First-principles data

H_i near the interface between amorphous SiO2 and β-Ga2O3(010) (1.6 Å from interface 2 in a-SiO2, bonded to 1 O for q = +1 and to 1 Ga for q = -1) was studied in DFT-r2SCAN (remark: one site in one model; shallow levels aren't counted; its depth differs with its charge), where its favored defect charge state with the Fermi level at E_V of β-Ga2O3 equals 1 e and its stable defect charge with Fermi energy at the conduction band bottom of β-Ga2O3 equals -1 e.

W on Ga's site near the interface of amorphous Al2O3 on β-Ga2O3(-201) (2.3 Å on the β-Ga2O3 side of interface 1) was studied in TASK (remark: one site in one model; shallow levels aren't counted), where its favored defect charge state with the Fermi level at E_V of β-Ga2O3 equals 3 e and its stable defect charge with Fermi energy at the conduction band bottom of β-Ga2O3 equals 0.00 e.